Computed values

an O vacancy near the SiO2/Si(001) interface (model 2) (1.4 Å into the amorphous SiO2 from interface 1, total charge +1, reaction: Si-H-Si → Si-Si + H on a nearby anion) was studied in r2SCAN + harmonic transition-state theory (remark: one path at one site in one model; only H's modes are counted; no tunnelling; not checked against measurements), where its forward kinetic isotope effect, kH/kD, at 125 °C equals 1.9, its forward kinetic isotope effect, kH/kD, at 400 °C equals 1.6, its factor by which the reverse reaction is faster with hydrogen than with deuterium at 125 °C equals 4.8 and its factor by which the reverse reaction is faster with hydrogen than with deuterium at 400 °C equals 2.7.
Within r2SCAN + harmonic transition-state theory, a trivalent silicon defect bonded to three carbon atoms near the interface of SiO2 on the polar faces of 4H-SiC (0.8 Å into the 4H-SiC from interface 1, the Si face, (0001), of 4H-SiC against SiO2, total charge +1, reaction: Si-H + H in a bond of the channel → bare Si + H2) (remark: one path at one site in one model; the H2 is bound to the site; only H's modes are counted; no tunnelling; the same calculation in HSE06 missed its lab check) is found to have a forward kinetic isotope effect, kH/kD, at 125 °C of 2.8, a forward kinetic isotope effect, kH/kD, at 400 °C of 2.0, a factor by which the reverse reaction is faster with hydrogen than with deuterium at 125 °C of 1.9 and a factor by which the reverse reaction is faster with hydrogen than with deuterium at 400 °C of 1.8.
three-coordinated Si defect (2 × N, 1 × O neighbors) near the interface of Si(001) with Si2N2O (3.5 Å into the amorphous Si2N2O from interface 1, total charge 0, reaction: Si• + H2O → Si-OH + H) was studied in r2SCAN + harmonic transition-state theory (remark: one path at one site in one model; the released atom ends up bonded, not free; only H's modes are counted; no tunnelling; not checked against measurements), where its forward kinetic isotope effect, kH/kD, at 125 °C equals 5.0, its forward kinetic isotope effect, kH/kD, at 400 °C equals 2.7, its factor by which the reverse reaction is faster with hydrogen than with deuterium at 125 °C equals 1.2 and its factor by which the reverse reaction is faster with hydrogen than with deuterium at 400 °C equals 1.3.
Within r2SCAN + harmonic transition-state theory, a Si_3≡Si• centre near the interface of SiO2 on Si0.75Ge0.25(001) strained to Si (0.8 Å into the Si0.75Ge0.25 from interface 2, total charge 0, reaction: Si• + HCl → Si-Cl + H) (remark: one path at one site in one model; the released atom ends up bonded, not free; only H's modes are counted; no tunnelling; not checked against measurements) is found to have a forward kinetic isotope effect, kH/kD, at 125 °C of 3.3, a forward kinetic isotope effect, kH/kD, at 400 °C of 2.1, a factor by which the reverse reaction is faster with hydrogen than with deuterium at 125 °C of 2.2 and a factor by which the reverse reaction is faster with hydrogen than with deuterium at 400 °C of 1.7.
non-defect Zn-O bond near the interface of a-InGaZnO4 covered by a-SiO2 (0.6 Å into the amorphous SiO2 from interface 1, total charge 0, reaction: Zn-O + HCl → Zn-Cl + H-O) was studied in r2SCAN + harmonic transition-state theory (remark: one path at one site in one model; only H's modes are counted, with one too many at the saddle; no tunnelling; not checked against measurements), where its forward kinetic isotope effect, kH/kD, at 125 °C equals 0.8, its forward kinetic isotope effect, kH/kD, at 400 °C equals 0.9, its factor by which the reverse reaction is faster with hydrogen than with deuterium at 125 °C equals 1.5 and its factor by which the reverse reaction is faster with hydrogen than with deuterium at 400 °C equals 1.3.